| compound | space group | theory | result | experimental value |
|---|---|---|---|---|
| Ga₂TeSeS | Cc | r2SCAN+rVV10 | main component V<sub>zz</sub> of the EFG tensor at Te -23.0 ×10²¹ V/m²; Te quadrupolar asymmetry parameter η<sub>Q</sub> 0.44; main component V<sub>zz</sub> of the EFG tensor at Se -19.9 ×10²¹ V/m²; Se quadrupolar asymmetry parameter η<sub>Q</sub> 0.15; main component V<sub>zz</sub> of the EFG tensor at S -14.0 ×10²¹ V/m²; S quadrupolar asymmetry parameter η<sub>Q</sub> 0.61 | - |
| AuLiPo | F-43m | DFT-HSE06 | computed band gap with SOC 0.00 eV | - |
| intermetallic Ti<sub>3</sub>Rh<sub>2</sub>Ir | P4/mmm | DFT-r2SCAN | Ti 3d PDOS at E<sub>F</sub> (states/eV/Ti atom) 1.01; Rh 4d PDOS at E<sub>F</sub> (states/eV/Rh atom) 0.32; Ir 5d PDOS at E<sub>F</sub> (states/eV/Ir atom) 0.25 | - |
| copper cadmium vanadium oxide CuCd<sub>2</sub>V<sub>2</sub>O<sub>8</sub> | P-1 | r2SCAN+U | volume 13.1 Å3/atom | - |
| intermetallic HfCo<sub>2</sub>Ga<sub>5</sub> | I4/mmm | DFT-r2SCAN | bare Drude plasma energy 3.72 eV; minimum unscreened plasma energy over polarizations 2.98 eV; lowest bulk plasmon energy 16.17 eV; solar-weighted absorptance of an optically thick sample 46 %; visible transmittance T<sub>vis</sub> at a film thickness of 10 nm 22 %; spectral width of the hyperbolic regime 0.00 eV | - |
| intermetallic Sc<sub>3</sub>CoSn<sub>3</sub> | C2/m | DFT-HSE06 | computed E<sub>gap</sub> 0.00 eV | - |
| sodium mercury nickel fluoride Na<sub>2</sub>HgNiF<sub>6</sub> | P2<sub>1</sub>/c | r2SCAN+U | energy above the convex hull 24 meV/atom; mass density 5.39 g cm⁻³; SOC-corrected formation energy -2.356 eV atom⁻¹ | - |
| intermetallic UCo | I2<sub>1</sub>3 | DFT-r2SCAN | CIE L* 84; CIELAB red-green coordinate a* 0.00; colour coordinate b* 0.00; CIELAB chroma C* 1 | - |
| spinel nickel cobalt sulfide | - | DFT-r2SCAN | real part of the dielectric constant at a wavelength of 633 nm 6.7; imaginary dielectric function ε<sub>2</sub>(633 nm) 20 | - |
| scandium indium sulfide ScIn<sub>2</sub>S<sub>4</sub> | Imma | DFT-HSE06 | computed band gap with SOC 0.00 eV | - |
| calcium lanthanum yttrium selenide Ca<sub>4</sub>LaY<sub>3</sub>Se<sub>8</sub> | R-3m | r2SCAN+rVV10 | bare Drude plasma energy 4.17 eV; minimum unscreened plasma energy over polarizations 3.43 eV; lowest bulk plasmon energy 1.95 eV; width Δ(ħω) of the transparency band above the plasmon 0.00 eV; solar-weighted absorptance of an optically thick sample 56 %; visible transmittance T<sub>vis</sub> at a film thickness of 10 nm 85 % | - |
| CeRb<sub>2</sub>P<sub>2</sub>S<sub>7</sub> | C2 | r2SCAN+rVV10 shifted to the HSE06 gap | lowest photon energy with direct absorption coefficient α<sub>dir</sub> ≥ 1 μm⁻¹ 3.97 eV; computed offset of the absorption onset above the band gap 0.70 eV; lowest photon energy with direct absorption coefficient α<sub>dir</sub> ≥ 10 μm⁻¹ 5.47 eV; optical absorption coefficient for vertical transitions at a wavelength of 589 nm 0.00 per μm; ideal PCE at 0.5 μm absorber thickness (direct transitions only) 0.5 % | - |
| β-silver orthovanadate | - | DFT-r2SCAN | silver 4d occupation number per atom 9.9; normalized first moment of the occupied Ag 4d projected density of states about the VBM -2.07 eV; vanadium 3d occupation number per atom 3.0; normalized first moment of the occupied V 3d projected density of states about the VBM -4.12 eV; oxygen 2p occupation number per atom 4.9; normalized first moment of the occupied O 2p projected density of states about the VBM -3.65 eV | - |
| ScYGdSbO<sub>7</sub> | Imma | DFT-r2SCAN | main component V<sub>zz</sub> of the EFG tensor at Gd -15.1 ×10²¹ V/m²; Gd quadrupolar asymmetry parameter η<sub>Q</sub> 0.99; magnitude of the Gd quadrupole coupling constant 464 MHz; highest-frequency Gd NQR line 268 MHz; main component V<sub>zz</sub> of the EFG tensor at Y -14.0 ×10²¹ V/m²; Y quadrupolar asymmetry parameter η<sub>Q</sub> 0.46 | - |
| CaCuGeO₄·H₂O | P2₁/c, No. 14 | r2SCAN+U | energy above the convex hull 0.0 meV/atom; mass density 3.86 g cm⁻³ | - |
| hafnia | Pmn2<sub>1</sub> | DFT-HSE06 | computed smallest direct gap 5.80 eV; computed band gap with SOC 5.44 eV; computed smallest direct gap including spin–orbit coupling (SOC) 5.68 eV | HfO2 (phase not stated): smallest direct gap 5.9 eV, band gap 5.93 eV |